ScNbO$_4$ (scandium niobate) in C2/m by LAK (remark: doubtful: it includes the strain energy of another functional's geometry) => relative energy vs. the P2/c polymorph 21.51 meV per atom